Calculated properties

Formula; Space group; Functional; Formation energy [eV/atom]
O6Rb2RuTa; #74; r2SCAN+rVV10; -2.12
AlCo3Sc2; #155; DFT-r2SCAN; -0.36
PSU2; #166; DFT-r2SCAN; -1.58
LaHfN2F; I4/mcm; DFT-HSE06; -2.04